Computed values

1. amorphous HfO2 with 6.7 OH/nm², reaction [C8H17S]* + HfCp(NMe2)3 → NMe2* + [C8H17S]Hf(C5H5)(NMe2)2 (HfCp(NMe2)3 = (cyclopentadienyl)tris(dimethylamido)hafnium) at a full inhibitor layer of 1-octanethiol (bound by OctSH + OH* → C8H17S* + H2O; 4.2 per nm²), less one molecule per cell,, 1.19 nm² slab cell, gas phase at 10 Pa: transition-state theory on optB88-vdW//r²SCAN+rVV10 (remark: not checked against measurements; from a constrained structure, not a true saddle; one patch of a glass that a learned potential made; with estimated vibrations) Arrhenius activation energy for reaction from the adsorbed state (250 °C) 1.26 eV, log10(k/s⁻¹) from the adsorbed state at 250 °C -4.1, log kb (base 10, backward reaction, s⁻¹) at 250 °C 4.6, log10 of the reactive sticking probability at 250 °C -12.6